bcc W(110) / 7 atomic planes of Ta-terminated rock-salt TaN(111) / fcc Cu(111) junction, bottom-to-top order, 10:9:12 commensurate interface supercell (surface cells per layer), max. strain 4.1%, layer-to-layer twist of close-packed rows 0°, then 29° by r2SCAN (remark: an idealized interface; a lower structure may exist) -> areal Bader charge density of the bottom W -2.8 e/nm², Bader charge per area on the TaN (positive = electron deficit) 6.6 e/nm², net Bader charge of the upper Cu normalised to interface area -3.8 e/nm²